formula	space group	system	theory	average outward relaxation of the first-neighbor shell around the defect [Å]	largest displacement magnitude among host-lattice atoms [Å]
Al3Ga2AsSb4	Cm	neutral Sb-site vacancy (site 2 of 4), 30 atoms per supercell	DFT-PBEsol	-0.525	0.894